DFT results

| Compound | Space group | Method | Density of states at the Fermi energy [per eV per atom] |
|---|---|---|---|
| Ni2Rh7 | #162 | r2SCAN | 1.21 |
| LaY2Rh | #63 | r2SCAN | 1.14 |
| TaTeS | #11 | r2SCAN+rVV10 | 0.41 |
| NaAmO2 | I41/amd | r2SCAN | 0.39 |
| Ag6Ga | #166 | r2SCAN | 0.27 |
| CrMn2Rh9 | #123 | r2SCAN | 0.91 |
| TiNbSn | #63 | r2SCAN | 0.50 |
| SrCeTi2O6 | #121 | r2SCAN+U | 0.22 |
| Ta3Mo2Pd | P4/mmm | r2SCAN | 0.71 |
| Mg14CoBi | P-6m2 | r2SCAN | 0.39 |
| LaZrIr2Zn | #119 | r2SCAN | 0.49 |
| Ba2IrAu | #11 | r2SCAN | 0.72 |
| Sr2PdPt4Si3 | P-4m2 | r2SCAN | 0.50 |
| CaNiPaS4 | #11 | r2SCAN | 0.22 |
| La2RhIr | #11 | r2SCAN | 0.32 |
| Cr3C | Pnma | r2SCAN | 0.60 |
| ScHf3Ga12 | #99 | r2SCAN | 0.21 |
| MnPu2N2Te2 | C2/m | r2SCAN | 0.34 |
| YScSe2 | #166 | r2SCAN | 0.55 |
| Sr7Au5 | #12 | r2SCAN | 0.51 |
| Sr8Ca2La | C2/m | r2SCAN | 0.95 |
| MoNi4Pt3 | #139 | r2SCAN | 0.93 |
| Ag3SiCl2F6 | #12 | r2SCAN | 0.31 |
| Ba2CaPd4Bi3 | #115 | r2SCAN+rVV10 | 0.48 |